CoPt2Cu (space group R3m); HSE06; computed energy band gap: 0.00 eV
monoclinic InGaP₂ (space group Cm, No. 8); HISS (remark: doubtful: the result may owe much to the strain of another method's geometry); computed energy band gap: 2.26 eV [measured: InGaP2 (phase not stated): band gap 1.8 eV]